| Formula | Symmetry | Case | Theory | Remark | E_form (EF at midgap) [eV] |
|---|---|---|---|---|---|
| CaBa₂C₆O₆N₆ | R3̄, No. 148 | Mn at the Ca position (Mn_{Ca}), in equilibrium with the phases into which the crystal would decompose | r2SCAN with HSE06 band edges | further charges may be stable | 0.72 |
| CaWO4 | I41/a | Nb on W's site, in the growth that favours it most | r2SCAN with HSE06 band edges | further charges may be stable | 0.31 |
| NbTaLi₂O₆ | R3, No. 146 | Tm at the Li position (Tm_{Li}), site 3a at 0 0 0, in the growth that favours it most | r2SCAN with HSE06 band edges | further charges may be stable | -1.50 |
| Pt₂Ba₅O₉ | P321, No. 150 | Cl at the O position (Cl_{O}), site 6g at 0.18 0.49 0.03, in the growth that favours it most | r2SCAN with HSE06 band edges | - | 2.10 |